- Ba-doped SrTiO₃ perovskite (4 Ba replacing Sr per 8 f.u.), one quasi-random cell, (001) film clamped to the lattice of SrMoO3, space group Cc, pseudocubic axes a ≤ b, single domain at 0 K and fixed strain: PBEsol (remark: the same calculation in r2SCAN+rVV10 missed its lab check; for one orientation of the dopants; seems to include a switch that may be irreversible; the cell is polar, so this may be a frozen ferroelectric's response; omits the quantum motion that keeps real SrTiO3 non-polar) out-of-plane differential permittivity averaged over fields from −1 to +1 MV/cm 248, P_ind normal to the film (E = 1 MV/cm, stiffer sense) 9.54 μC/cm², out-of-plane Wst at 1 MV/cm (stiffer field polarity) 3.92 J/cm³
- Ga-substituted anatase TiO₂ with 2 Ga on the Ti sublattice and 1 vacancy on the O sublattice per 12 f.u., lowest in energy of the arrangements tried, relaxed to σij = 0, C2/m space group, ideal anatase frame with a ≤ b, one domain, fixed-strain response at 0 K: PBEsol (remark: the same calculation in r2SCAN+rVV10 missed its lab check) dielectric constant along b between fields of ±1 MV/cm 44.3, b-axis polarization induced by an electric field of 1 MV/cm 3.83 μC/cm², energy-storage density W at E = 1 MV/cm (E ∥ b) 1.91 J/cm³
- Ruddlesden-Popper Sr3Ti2O7 with 2 Pb for Sr in 2 formula units, lowest arrangement found, stress-free, space group P-1, the ideal Ruddlesden-Popper cell's axes a ≤ b, single domain at 0 K and fixed strain: LDA (remark: the same calculation in r2SCAN+rVV10 missed its lab check) large-signal permittivity along a over ±1 MV/cm 118, polarization change ΔP along a under an applied field of 1 MV/cm 10.39 μC/cm², ESD at 1 MV/cm along a 4.84 J/cm³
- TiO₂ (anatase, 8 f.u.) with Ti partially replaced by 1 Ga and 1 P, lowest-energy config. found, stress = 0, SG P1, ideal anatase axes, a ≤ b, single domain, const. strain, T = 0 K: PBEsol (remark: the same calculation in r2SCAN+rVV10 missed its lab check; the cell is polar, so this may be a frozen ferroelectric's response) dielectric constant along b between fields of ±1 MV/cm 37.8, electric-field-induced polarisation at 1 MV/cm along the stiffer of +b and −b 3.23 μC/cm², ESD at 1 MV/cm along b (stiffer bias polarity) 1.61 J/cm³, induced dipole moment per unit volume at 1 MV/cm along the dielectrically softer sense of b 3.29 μC/cm², dielectric energy density at 1 MV/cm applied in the more easily polarised sense of the b axis 1.65 J/cm³
- LaLuO₃ perovskite, (001) film, +3% epitaxial strain, P21/m phase, pseudocubic a ≤ b, monodomain, at constant strain and T = 0 K: r2SCAN+rVV10 with PBEsol's Born charges and ε∞ (remark: not checked against measurements) out-of-plane differential permittivity averaged over fields from −1 to +1 MV/cm 25.5, field-induced polarization perpendicular to the film at 1 MV/cm 2.17 μC/cm², energy-storage density W at 1 MV/cm normal to the film 1.10 J/cm³
- Sn-doped rutile TiO₂ (1 Sn replacing Ti in 8 formula units), (110)-oriented film under 0% biaxial strain, space group C2/m, axes of the ideal rutile cell with a ≤ b, single domain, 0 K, constant strain: LDA (remark: the same calculation in r2SCAN+rVV10 missed its lab check; undoped rutile TiO2 comes out much too soft) out-of-plane differential permittivity averaged over fields from −1 to +1 MV/cm 152, field-induced polarization perpendicular to the film at 1 MV/cm 13.36 μC/cm², energy-storage density W at 1 MV/cm normal to the film 6.02 J/cm³
- Ruddlesden-Popper phase Ca₃Ti₂O₇, (001) film at +2% biaxial strain, space group Cmc21, the ideal Ruddlesden-Popper cell's axes a ≤ b, single domain at 0 K and fixed strain: PBEsol (remark: the same calculation in r2SCAN+rVV10 missed its lab check; the cell is polar, so this may be a frozen ferroelectric's response) out-of-plane differential permittivity averaged over fields from −1 to +1 MV/cm 23.2, field-induced polarization perpendicular to the film at 1 MV/cm 1.97 μC/cm², energy-storage density W at 1 MV/cm normal to the film 0.99 J/cm³
- Ruddlesden-Popper phase Sr₃Ti₂O₇, (001) film at -2% biaxial strain, space group Ccce, the ideal Ruddlesden-Popper cell's axes a ≤ b, single domain at 0 K and fixed strain: LDA (remark: the same calculation in r2SCAN+rVV10 missed its lab check) out-of-plane differential permittivity averaged over fields from −1 to +1 MV/cm 31.8, field-induced polarization perpendicular to the film at 1 MV/cm 2.73 μC/cm², energy-storage density W at 1 MV/cm normal to the film 1.37 J/cm³
- Ge-doped rutile TiO₂ (3 Ge replacing Ti in 8 formula units), one quasi-random cell, stress-free, space group C2/m, the ideal rutile cell's axes a ≤ b, single domain at 0 K and fixed strain: r2SCAN+rVV10 with PBEsol's Born charges and ε∞ (remark: this method missed its lab check; undoped rutile TiO2 comes out much too soft) dielectric constant along b between fields of ±1 MV/cm 56.2, b-axis polarization induced by an electric field of 1 MV/cm 4.89 μC/cm², energy-storage density W at E = 1 MV/cm (E ∥ b) 2.42 J/cm³
- GdAlO₃ perovskite, Pnma cell relaxed at zero pressure then held fixed, pseudocubic frame with a ≤ b ≤ c, single-domain state at 0 K: LDA (remark: not checked against measurements) ΔD/(ε0 ΔE) along c between E = ±1 MV/cm 17.0, induced polarization ΔPc (E ∥ c, 1 MV/cm) 1.42 μC/cm², ESD at 1 MV/cm along c 0.71 J/cm³
- (Ga, Li) co-doped anatase TiO₂ (1 Ga_Ti + 1 Li_i in 16 f.u.), lowest-energy config. found, stress = 0, SG C2, ideal anatase axes, a ≤ b, single domain, const. strain, T = 0 K: r2SCAN+rVV10 with PBEsol's Born charges and ε∞ (remark: this method missed its lab check) dielectric constant along b between fields of ±1 MV/cm 58.1, electric-field-induced polarisation at 1 MV/cm along the stiffer of +b and −b 5.03 μC/cm², ESD at 1 MV/cm along b (stiffer bias polarity) 2.50 J/cm³, induced dipole moment per unit volume at 1 MV/cm along the dielectrically softer sense of b 5.07 μC/cm², dielectric energy density at 1 MV/cm applied in the more easily polarised sense of the b axis 2.53 J/cm³
- anatase TiO2 with 2 Y for Ti and 1 O vacancy in 16 formula units, lowest arrangement found, stress-free, space group P1, the ideal anatase cell's axes a ≤ b, single domain at 0 K and fixed strain: PBEsol (remark: the same calculation in r2SCAN+rVV10 missed its lab check; the anatase cell is probably only metastable; functionals disagree on whether it's polar; seems to include a switch that may be irreversible; the cell is polar, so this may be a frozen ferroelectric's response) large-signal permittivity along a over ±1 MV/cm 77.6, polarization change ΔP along a under 1 MV/cm applied in the dielectrically stiffer sense 4.38 μC/cm², energy stored per unit volume at 1 MV/cm along a, in the less easily polarised sense 2.15 J/cm³, field-induced polarization along a at 1 MV/cm (softer sense) 9.19 μC/cm², energy-storage density W at E = 1 MV/cm (E ∥ a, softer sense) 2.35 J/cm³
- Ruddlesden-Popper phase Sr₂HfO₄, (001) film at -2% biaxial strain, space group Pbca, the ideal Ruddlesden-Popper cell's axes a ≤ b, single domain at 0 K and fixed strain: PBEsol (remark: not checked against measurements) out-of-plane differential permittivity averaged over fields from −1 to +1 MV/cm 14.5, field-induced polarization perpendicular to the film at 1 MV/cm 1.19 μC/cm², energy-storage density W at 1 MV/cm normal to the film 0.60 J/cm³
- perovskite SrTiO3 with 2 Nb for Ti and 1 Sr vacancy in 4 formula units, lowest arrangement found, stress-free, space group C2, pseudocubic axes a ≤ b ≤ c, single domain at 0 K and fixed strain: LDA (remark: the same calculation in r2SCAN+rVV10 missed its lab check; the cell is polar, so this may be a frozen ferroelectric's response; omits the quantum motion that keeps real SrTiO3 non-polar) large-signal permittivity along a over ±1 MV/cm 199, polarization change ΔP along a under an applied field of 1 MV/cm 17.51 μC/cm², ESD at 1 MV/cm along a 6.16 J/cm³
- SrHfO₃ perovskite, (110) film, biaxial ε∥ = +2%, SG Pnma, pc axes a ≤ b, monodomain, 0 K, const. strain: PBEsol (remark: not checked against measurements) out-of-plane differential permittivity averaged over fields from −1 to +1 MV/cm 29.2, field-induced polarization perpendicular to the film at 1 MV/cm 2.50 μC/cm², energy-storage density W at 1 MV/cm normal to the film 1.25 J/cm³
- (Al, Sb) co-doped rutile TiO₂ with 2 Al and 2 Sb on Ti sites in 8 formula units, lowest arrangement found, stress-free, space group Cmmm, the ideal rutile cell's axes a ≤ b, single domain at 0 K and fixed strain: LDA (remark: the same calculation in r2SCAN+rVV10 missed its lab check; undoped rutile TiO2 comes out much too soft) ΔD/(ε0 ΔE) along c between E = ±1 MV/cm 68.4, induced polarization ΔPc (E ∥ c, 1 MV/cm) 5.97 μC/cm², ESD at 1 MV/cm along c 2.93 J/cm³
- perovskite SrTiO₃ with 1 Ti replaced by Nb and 1 O by N in a supercell of 8 formula units, stress-free P1 cell, most stable ordering found, pseudocubic frame with a ≤ b ≤ c, single-domain state at 0 K, strain held fixed: r2SCAN+rVV10 with PBEsol's Born charges and ε∞ (remark: this method missed its lab check; seems to include a switch that may be irreversible; the cell is polar, so this may be a frozen ferroelectric's response; omits the quantum motion that keeps real SrTiO3 non-polar) dielectric constant along b between fields of ±1 MV/cm 208, electric-field-induced polarisation at 1 MV/cm along the stiffer of +b and −b 12.34 μC/cm², ESD at 1 MV/cm along b (stiffer bias polarity) 4.44 J/cm³, induced dipole moment per unit volume at 1 MV/cm along the dielectrically softer sense of b 24.31 μC/cm², dielectric energy density at 1 MV/cm applied in the more easily polarised sense of the b axis 3.96 J/cm³
- SrTiO₃ perovskite, (110) film at 0% biaxial strain, space group Cm, pseudocubic axes a ≤ b, single domain at 0 K and fixed strain: LDA (remark: the same calculation in r2SCAN+rVV10 missed its lab check; functionals disagree on how polar it is; the cell is polar, so this may be a frozen ferroelectric's response; its symmetry isn't settled; omits the quantum motion that keeps real SrTiO3 non-polar) out-of-plane differential permittivity averaged over fields from −1 to +1 MV/cm 237, P_ind normal to the film (E = 1 MV/cm, stiffer sense) 20.65 μC/cm², out-of-plane Wst at 1 MV/cm (stiffer field polarity) 7.74 J/cm³
- perovskite-phase SrTiO₃ with 1 magnesium and 2 niobium co-substituted for titanium in every 8 formula units, stress-free P1 cell, most stable ordering found, pseudocubic frame with a ≤ b ≤ c, single-domain state at 0 K, strain held fixed: PBEsol (remark: the same calculation in r2SCAN+rVV10 missed its lab check; seems to include a switch that may be irreversible; the cell is polar, so this may be a frozen ferroelectric's response; its symmetry isn't settled; omits the quantum motion that keeps real SrTiO3 non-polar) large-signal permittivity along a over ±1 MV/cm 187, polarization change ΔP along a under 1 MV/cm applied in the dielectrically stiffer sense 11.69 μC/cm², energy stored per unit volume at 1 MV/cm along a, in the less easily polarised sense 4.24 J/cm³, field-induced polarization along a at 1 MV/cm (softer sense) 21.18 μC/cm², energy-storage density W at E = 1 MV/cm (E ∥ a, softer sense) 3.78 J/cm³
- (Be, H) co-doped anatase TiO₂ (1 Be_Ti + 2 H_i in 8 f.u.), lowest-energy config. found, stress = 0, SG P1, ideal anatase axes, a ≤ b, single domain, const. strain, T = 0 K: PBEsol (remark: the same calculation in r2SCAN+rVV10 missed its lab check) dielectric constant along b between fields of ±1 MV/cm 49.8, electric-field-induced polarisation at 1 MV/cm along the stiffer of +b and −b 4.26 μC/cm², ESD at 1 MV/cm along b (stiffer bias polarity) 2.12 J/cm³, induced dipole moment per unit volume at 1 MV/cm along the dielectrically softer sense of b 4.38 μC/cm², dielectric energy density at 1 MV/cm applied in the more easily polarised sense of the b axis 2.18 J/cm³
- Al-doped rutile TiO₂ with 2 Al replacing Ti and 1 O vacancy per 16 formula units, lowest arrangement found, (101) film strained 50% of the way to the lattice of IrO2, space group Cm, the ideal rutile cell's axes, single domain at 0 K and fixed strain: r2SCAN+rVV10 with PBEsol's Born charges and ε∞ (remark: this method missed its lab check; the rutile cell can't hold a distortion that may lower it; functionals give different space groups; for one orientation of the dopants; the cell is polar, so this may be a frozen ferroelectric's response; undoped rutile TiO2 comes out much too soft) out-of-plane differential permittivity averaged over fields from −1 to +1 MV/cm 183, P_ind normal to the film (E = 1 MV/cm, stiffer sense) 15.79 μC/cm², out-of-plane Wst at 1 MV/cm (stiffer field polarity) 5.81 J/cm³
- rutile TiO2 with 2 Al for Ti and 1 O vacancy in 8 formula units, lowest arrangement found, (110) film clamped to the lattice of IrO2, space group Cm, the ideal rutile cell's axes a ≤ b, single domain at 0 K and fixed strain: r2SCAN+rVV10 with PBEsol's Born charges and ε∞ (remark: this method missed its lab check; the cell is polar, so this may be a frozen ferroelectric's response; undoped rutile TiO2 comes out much too soft) out-of-plane differential permittivity averaged over fields from −1 to +1 MV/cm 31.5, P_ind normal to the film (E = 1 MV/cm, stiffer sense) 2.59 μC/cm², out-of-plane Wst at 1 MV/cm (stiffer field polarity) 1.28 J/cm³
- rutile-structured TiO₂ with Lu-for-Ti and F-for-O substitutions (1 and 1, respectively, per 8-f.u. supercell), most stable arrangement identified, unstressed, Imm2 (No. 44), ideal rutile frame with a ≤ b, mechanically clamped monodomain at 0 K: LDA (remark: the same calculation in r2SCAN+rVV10 missed its lab check; undoped rutile TiO2 comes out much too soft) dielectric constant along b between fields of ±1 MV/cm 90.0, electric-field-induced polarisation at 1 MV/cm along the stiffer of +b and −b 7.65 μC/cm², ESD at 1 MV/cm along b (stiffer bias polarity) 3.80 J/cm³, induced dipole moment per unit volume at 1 MV/cm along the dielectrically softer sense of b 8.11 μC/cm², dielectric energy density at 1 MV/cm applied in the more easily polarised sense of the b axis 4.14 J/cm³
- perovskite SrTiO3 with 1 Ba for Sr in 4 formula units, (001) film at +2% biaxial strain, space group Pmm2, pseudocubic axes a ≤ b, single domain at 0 K and fixed strain: r2SCAN+rVV10 with PBEsol's Born charges and ε∞ (remark: this method missed its lab check; functionals give different space groups; for one orientation of the dopants; the cell is polar, so this may be a frozen ferroelectric's response; omits the quantum motion that keeps real SrTiO3 non-polar) out-of-plane differential permittivity averaged over fields from −1 to +1 MV/cm 92.6, field-induced polarization perpendicular to the film at 1 MV/cm 8.11 μC/cm², energy-storage density W at 1 MV/cm normal to the film 3.87 J/cm³